Computed values

Formula, Space group, Theory, Ga-site bond length averaged over the 6 nearest neighbours [Å]
ScGa2AlN4, P2/m, r²SCAN, 2.128
Na3GaP2O8, C2/m, r²SCAN, 1.986
ScInGa2N4, C2/m, r²SCAN, 2.155
Sc2In3GaN6, C2/m, r²SCAN, 2.193
GaSb3Se3Te3, Pm, r2SCAN+rVV10, 2.843
Ga3BiSeTe5, Cm, r2SCAN+rVV10, 2.926
GaSiTe3, C2/m, r2SCAN+rVV10, 2.861
Sc2InGaN4, P2/m, r²SCAN, 2.216
Ga2InSbTe6, Cm, r2SCAN+D3(BJ), 3.025
Ga2Si2O7, C2/m, HSE06, 2.021
GaScN2, C2/m, r²SCAN, 2.173
GaBiS2, P2/c, GGA-PBEsol, 2.439
Y3Ga2InN6, C2/m, r²SCAN, 2.309
GaInF4, C2/c, r²SCAN, 1.902